crystal & space group & system & functional & remark & result \\
\hline
Ti₄GaAlN₂ & P6̄m2 & neutral vacant Ti site (site 2 of 2), 32-atom cell, from the pure elements & PET-OMat-S (machine-learned potential) & - & defect formation energy 3.42 eV \\
In3Ga2Al3As8 & P222 & neutral As vacancy (next to 2 Al, 1 Ga and 1 In), 32-atom cell, from the pure elements & hybrid DFT (HSE06) & doubtful: it includes the strain energy of another functional's geometry & defect formation energy 3.57 eV \\
InSnGaF₆ & P3 & Pb-for-In substitution, 25% Pb & rVV10 & - & calculated widest gap near the Fermi level 2.655 eV; calculated gap between filled and empty levels 0.000 eV \\
Mg₃ZrCu₄ & R3̄m & (101̄0) surface, 3.8 Å film & DFT-LDA & - & calculated band gap 0.00 eV \\
Ge2Te3 & R-3m & (11-20) surface, 8.1 Å film & SevenNet-l3i5 (machine-learned potential) & - & surface energy 0.19 J/m2 \\
ordered Ba₀.₇₅Sr₀.₂₅ & Cmcm & - & DFT (r2SCAN) & - & volume 62.5 Å³/atom \\
Ta₂VFe & P4/mmm & (110) surface, 6.5 Å film & PET-OMat-S (machine-learned potential) & - & surface energy 2.39 J/m2 \\
ordered AlP₀.₂₅As₀.₇₅ & I4̄2m & neutral Al-on-P antisite, 64-atom cell & SCAN+rVV10 & - & net spin moment of the cell 1.997 μB; largest spin moment on one atom 0.164 μB \\
Bi₃Sb₅P₆Se₂ & Cm & - & PET-OMat-S (machine-learned potential) & - & energy of formation 0.04 eV/atom \\
Cs2Mn3Te4 & Ibam & neutral Cs vacancy, 36-atom cell & LC-ωPBE & not the ground state & net spin moment of the cell 59 μB; largest spin moment on one atom 4.662 μB \\
Zr₃Ti₂TaN₆ & C2/m & - & DFT (PBEsol) & - & density of states within about 0.4 eV of the Fermi level 0.384 states/eV per atom \\
Pd₂NiAu & R3̄m & (112̄0) surface, 6.9 Å film & DFT (PBEsol) & - & net moment 0.32 μB/atom \\
Hf₂RuRh & P4/mmm & (110) surface, 4.5 Å film & hybrid DFT (HSE06) & doubtful: it includes the strain energy of another functional's geometry & surface energy 1.92 J/m2 \\
double perovskite Sr2AlTaO6 & Fm-3m & Ba substituting for Sr, 1 in 8 & SevenNet-l3i5 (machine-learned potential) & - & substitution energy 0.51 eV \\
MgRh₄Se₈ & F4̄3m & (001) surface, 5.2 Å film & DFT-LDA & - & work function 5.15 eV \\
Pt₇SbS₈ & C2 & close pair & DFT (PBEsol) & - & interaction energy of the pair (negative for attraction) -0.904 eV \\
VPt₃S₃Se₅ & Cm & sheet, 2 layers & rVV10 & doubtful & electron affinity 5.28 eV \\
Ge₃S₂I₂ & C2/m & sheet, 2 layers & r²SCAN+rVV10 & doubtful & hole mass (harmonic mean over directions) 0.138 m_e \\
Sr₄Pb₄SiGe₃ & Pm & - & DFT (PBEsol) & - & energy of formation -0.36 eV/atom \\
Li₃TaO₄ & P2/c & Zn-for-Li substitution (site 3 of 3), 1 in 12 & DFT-LDA & doubtful: the moment doesn't fit the electron count, so bands are partly filled on this k-mesh & net spin moment of the cell 0.608 μB; largest spin moment on one atom 0.118 μB \\
WPd₇ & I4/mmm & - & PET-OMat-S (machine-learned potential) & - & elastic constant C44 89.28 GPa; Poisson's ratio (Hill average) 0.328 \\
InGa3P2As2 & Pmm2 & neutral P vacancy (next to 2 Ga and 2 In), 32-atom cell, from the pure elements & PET-OMat-S (machine-learned potential) & - & defect formation energy 2.39 eV \\
MgTeMoO6 & - & V substituting for Mo in a sheet, 1 in 4 & DFT (r2SCAN) & - & lattice constant a 4.972 Å; lattice constant b 5.259 Å; height between the outermost atoms 7.638 Å; mean distance from the doped site to its 4 nearest neighbours 1.735 Å; change in area per atom -1.366 % \\
Cd4Al6O12S & I-43m & neutral Al vacancy, 46-atom cell, from the pure elements & hybrid DFT (HSE06) & doubtful: it includes the strain energy of another functional's geometry & defect formation energy 14.20 eV \\
Cd₅HgSe₆ & R3 & Sb-for-Se substitution (site 3 of 4), 1 in 12 & MACE-MPA-0+D3(BJ) (machine-learned potential) & - & substitution energy 1.75 eV \\
Y₄GeBi₂Te & P2/m & Sb-for-Te substitution, 1 in 4 & PET-MAD-S 1.6 (machine-learned potential) & - & substitution energy 0.81 eV \\
Y₃RuNi₂ & P4/mmm & - & MACE-MPA-0 (machine-learned potential) & - & bulk modulus 87 GPa \\
Ba₂TaAs₃ & Cmcm & neutral As-on-Ta antisite, 24-atom cell, from the pure elements & DFT (r2SCAN) & - & defect formation energy 3.07 eV \\
Ti₂Pt₂Pd & P4/mbm & (100) surface, 10.9 Å film & rMS-RPBEl & - & density of states within about 0.2 eV of the Fermi level 0.917 states/eV per atom \\
V2Ru4GaSi & P42/mmc & - & DFT (PBEsol) & - & volume 13.0 Å³/atom \\
TiNb₂N₃ & P6̄m2 & (112̄0) surface, 4.4 Å film & hybrid DFT (HSE06) & - & density of states within about 0.2 eV of the Fermi level 0.423 states/eV per atom \\
CsCrSe₂ & R3m & - & PBEsol+U & - & net moment 0.75 μB/atom \\